According to PBEsol, hexagonal ScTaSbP (space group P6̄m2, No. 187) (ordered P6̄m2 structure with 35% unlike-atom pairs) has an average DOS within approximately ±0.4 eV of the Fermi level of 0.395 states/eV per atom and an energy difference ΔE with respect to the P6̄m2 arrangement having 30% dissimilar-atom pairs of -16.03 meV atom⁻¹. At the PBEsol level, rhombohedral Sc₂Fe₁₇C₃ (space group R3̄m, No. 166) (+2.4% uniaxial strain parallel to [0001]) shows an average DOS within approximately ±0.4 eV of the Fermi level of 1.033 states/eV per atom, a spin polarisation near the Fermi level of -7.59 %, a largest local spin magnetic moment μ_spin of 2.352 μB and an applied uniaxial stress (σ > 0 for tension) of 6.272 GPa. At the PBE level, Ni2H (space group R-3m) (spins alternating (11-20) planes) (remark: doubtful) shows an average DOS within approximately ±0.4 eV of the Fermi level of 1.056 states/eV per atom. At the PBE level, hexagonal Li₉Ge₄ (space group P6₃/mmc, No. 194) (+1.2% uniaxial strain parallel to [0001]) shows an average DOS within approximately ±0.4 eV of the Fermi level of 0.209 states/eV per atom, a strain energy Es of 0.837 meV atom⁻¹ and an applied uniaxial stress (σ > 0 for tension) of 1.257 GPa. According to PBE, orthorhombic ScMnCo (space group Amm2, No. 38) (remark: doubtful) has an average DOS within approximately ±0.4 eV of the Fermi level of 1.093 states/eV per atom, a spin polarisation near the Fermi level of -0.93 % and a largest local spin magnetic moment μ_spin of 2.217 μB. At the LAK level, BiPd (space group Cmc21) (+1.5% uniaxial strain along [100]) shows an average DOS within approximately ±0.4 eV of the Fermi level of 0.443 states/eV per atom. At the r²SCAN level, In2AlN2As (space group Pm) (-1.6% biaxial strain in the (010) plane) shows an average DOS within approximately ±0.4 eV of the Fermi level of 0.072 states/eV per atom. According to PBEsol, CuRh2O4 (space group Fd-3m) (-0.75% uniaxial strain along [110]) (remark: doubtful) has an average DOS within approximately ±0.4 eV of the Fermi level of 0.642 states/eV per atom, a spin polarisation near the Fermi level of -27.50 % and an applied uniaxial stress (σ > 0 for tension) of -0.567 GPa. At the PBEsol level, NbWSi4 (space group P21/m) (-1.2% biaxial strain in the (001) plane) shows an average DOS within approximately ±0.4 eV of the Fermi level of 0.254 states/eV per atom, a strain energy Es of 7.085 meV atom⁻¹ and an avg. in-plane stress (+ = tension) of -6.789 GPa. According to LDA, CdS (space group P-6m2) (remark: doubtful) has an average DOS within approximately ±0.4 eV of the Fermi level of 0.238 states/eV per atom. According to PBEsol, trigonal VSi₅C₆ (space group P3m1, No. 156) ((0001)-layered antiferromagnetic order) has an average DOS within approximately ±0.4 eV of the Fermi level of 0.173 states/eV per atom, a largest local spin magnetic moment μ_spin of 0.400 μB and an energy relative to the ferromagnetically initialized configuration of -0.02 meV per V atom. At the PBEsol level, InB6P2Sb5 (space group R3m) shows an average DOS within approximately ±0.4 eV of the Fermi level of 0.165 states/eV per atom. According to BLYP, orthorhombic Nb₃HfO₈ (space group C222, No. 21) (fixed Nb₃TiO₈ cell) has an average DOS within approximately ±0.4 eV of the Fermi level of 0.333 states/eV per atom. At the PBEsol level, tetragonal Sr₅Si₃ (space group I4/mcm, No. 140) (+1.5% biaxial strain parallel to (001)) (remark: doubtful) shows an average DOS within approximately ±0.4 eV of the Fermi level of 0.500 states/eV per atom. According to r²SCAN, Th3In5 (space group Cmcm) has an average DOS within approximately ±0.4 eV of the Fermi level of 0.477 states/eV per atom. At the PBEsol level, hexagonal TaNb₄VN₆ (space group P6̄, No. 174) (+2% uniaxial strain parallel to [11̄00]) shows an average DOS within approximately ±0.4 eV of the Fermi level of 0.217 states/eV per atom, a strain energy Es of 5.270 meV atom⁻¹ and an applied uniaxial stress (σ > 0 for tension) of 7.872 GPa.